DFT results

1. interstitial molecular O2 in amorphous In-Ga-Zn-O with In:Ga:Zn of 3:1:2, charge -1, as a superoxide ion, with O bonded to Zn at 2.25 Å, In at 2.38 Å, and O bonded to Zn at 2.25 Å, In at 2.48 Å: r²SCAN (remark: a learned potential made the glass) oxygen–oxygen bond length 1.320 Å, wavenumber of the highest harmonic normal mode of the defect in a frozen host 1188 1/cm, average Bader effective charge of the O in question -0.41 e
2. fluorinated (0001) face of wurtzite-structure ZnO bearing 5.6 fluorine bridges per square nanometer, plus 2 fluorine atoms in place of each of 0.9 oxygen atoms per square nanometer, removal of one surface atom as ZnF2(g), 1.08 nm² surface cell: rev-vdW-DF2//r²SCAN+rVV10 (remark: not checked against measurements; a rebuilt layer, which a real surface needn't reach; an upper bound; the polar slab has an unscreened field) lowest removal energy found among the sites, with any ligands supplied by the surface 3.68 eV
3. clean (110) surface of AlAs, reaction Ga (adatom) + Al (top layer) → Ga (top layer) + Al (adatom) (incorporation of an adatom), 1.36 nm² surface cell: HSE06-D3(BJ)//r²SCAN+rVV10 (remark: not checked against measurements; includes a rearrangement of the surface) incorporation energy (negative if favourable) 0.66 eV
4. surface reaction CH3CHC(C)O(ads) + O(ads) → CH2CHC(C)O(ads) + OH(ads) on Mo(321): harmonic transition-state theory on optB88-vdW//rev-vdW-DF2 (remark: the same calculation in rev-vdW-DF2 missed its lab check on barriers) common logarithm of the rate constant of the forward reaction in s⁻¹ per site, at 200 °C and unit coverages -0.6, common logarithm of the rate constant of the forward reaction in s⁻¹ per site, at 300 °C and unit coverages 1.8, common logarithm of the rate constant of the forward reaction in s⁻¹ per site, at 400 °C and unit coverages 3.5, log₁₀(k_−1/s⁻¹), reverse step, per site with θ = 1 for each reacting adsorbate, T = 300 °C 2.1
5. InGaZnO4 (space group P2/m), Al on Ga's site next to a vacancy of O, with its cations ordered, on the O site with 1 Ga + 3 In neighbours at a mean 2.15 Å, net spin 1 μB at charge +1 and 0 μB at charge 0, in a metastable form at charge 0: r²SCAN (remark: one charge is never the lowest (negative U); the pair isn't bound at some charges; one charge would lose its carrier to a band; such barriers missed their lab check, and real ones can be far lower) classical electron capture barrier at charge +1 from the configuration coordinate diagram 0.22 eV, classical barrier for hole capture at charge state 0 (configuration-coordinate diagram) 0.31 eV
6. MoO2Cl2 on bare θ-TaN(0001) with an Ta outermost layer, molecular adsorbate, areal density 1.12 nm⁻²: r²SCAN+rVV10 (remark: this method missed its lab check; partly dissociated, with a bond stretched by over 18%; the surface is metastable, as it has a lower form; at best metastable, as a reacted form is lower in r2SCAN+rVV10) ΔE_ads (negative means binding) -7.11 eV
7. reaction Ir(EtCp)(cod)(g) + AlCl3(g) + 6 H2(g) → IrAl(s) + 15/2 C2H4(g) + 3 HCl(g), cod: 1,5-cyclooctadiene: CCSD(T) with measured sublimation enthalpies and rev-vdW-DF2's formation energy of the solid heat of reaction at 298 K (ΔH) 3.90 eV
8. bare Ru(0001), reaction [C4H9N]H* + Ru(EtCp)2 → [C4H9N]Ru(EtCp)* + EtCpH (Ru(EtCp)2 = bis(ethylcyclopentadienyl)ruthenium) at a full inhibitor layer of butylamine (bound by BuNH2 → C4H10N* + ½ H2; 2.5 per nm²), 1.57 nm² cell: optB88-vdW//r²SCAN+rVV10 (remark: not checked against measurements) ΔE, separated reactants → adsorbed products 0.88 eV
9. aqueous [MoO2F2(OH)]⁻, distorted trigonal bipyramidal, singlet: B3LYP-D4/C-PCM with no outer waters shortest molybdenum–fluorine bond length 1.954 Å, longest Mo–F bond distance 1.965 Å, bond distance between molybdenum and the oxo oxygen 1.707 Å, Mo–O(hydroxide) bond distance 1.936 Å
10. Hf0.5Zr0.5O2 in the tetragonal P42/nmc structure with Yb replacing 18.8% of the cations, charge-balanced by vacancies on 4.69% of the O sites, zero external stress, random alloy modelled by one Hf13Zr13Yb6O61 SQS: HSE06 on r²SCAN+rVV10 geometries (remark: the same calculation in r2SCAN+rVV10 missed its lab check; the polar phase is strongly distorted; nearer to cubic than to tetragonal) energy relative to the polar orthorhombic Pca2_1 phase -43.5 meV per formula unit
11. t-HfO2, Fe interstitial, Δμi = 0 for all elements, relative to the elemental phases: r²SCAN with HSE06 band edges (remark: a lower state may be missing; not checked against measurements) formation energy for EF in the middle of the band gap 2.71 eV, most stable charge state with the Fermi level at midgap 2 e
12. alpha-quartz O2Si (space group P3221, no. 154), B atom occupying a Si lattice site, Δμi = 0 for all elements, relative to the elemental phases: r²SCAN with HSE06 band edges (remark: not checked against measurements) formation energy for EF in the middle of the band gap 2.86 eV, most stable charge state with the Fermi level at midgap -1 e